tetragonal TiAlN$_2$ (I4$_1$/amd, no. 141), bismuth replacing titanium, ordered alloy | PBEsol on r2SCAN geometries (remark: not checked against measurements) | solution energy of Bi relative to bulk Bi and bulk Ti: 9.70 eV
aqueous conversion of [MoO2(C6H4O2)(C6H5O2)(H2O)]⁻ (distorted octahedral, singlet, ligand bound by 3 phenolic O, protonated at phenolic O) to [MoO(C6H4O2)2(OH)]⁻ (octahedral, singlet, ligand bound by 4 phenolic O), balanced by liquid water; ligand, in any protonation state: catecholate | ωB97M-V/SMD//B3LYP-D4 with no outer waters (remark: not checked against measurements) | standard Gibbs energy change (ΔG°, 25 °C): 12.0 kJ mol⁻¹